LDA gives trigonal Ni<sub>4</sub>PdFe [P-3m1, No. 164] (superlattice with 2/2 periodicity) a computed bandgap energy of 0.00 eV. vdW-DF3-opt1 gives tetragonal ZnHf<sub>2</sub> [I4/mmm, No. 139] a computed bandgap energy of 0.00 eV. MS-B86bl gives HfRuGe [P-6m2] a computed bandgap energy of 0.00 eV. r2SCAN predicts that Y2SiGe [Amm2] (3 + 3 superlattice) has a computed bandgap energy of 0.00 eV. TPSS gives orthorhombic Nb<sub>2</sub>SeS [Pmm2, No. 25] (superlattice with 1/1 periodicity) a computed bandgap energy of 0.00 eV. r2SCAN gives tetragonal NiCoPt<sub>6</sub>Fe<sub>4</sub> [P4/mmm, No. 123] (superlattice with 1/1 periodicity) a computed bandgap energy of 0.00 eV. GW (G0W0@HSE06) predicts that As2 Br2 Mo1 W1 [P3m1, No. 156] has a computed bandgap energy of 1.07 eV. HSE06 gives monoclinic Zn<sub>2</sub>NiCuGe [P2/c, No. 13] (superlattice with 2/2 periodicity) a computed bandgap energy of 0.00 eV.